1. Ta<sub>2</sub>NbW<sub>5</sub> (P-4m2, tetragonal), Sc dopant on a Nb site (ScNb), 1 in 4: PBEsol substitution energy 1.1 eV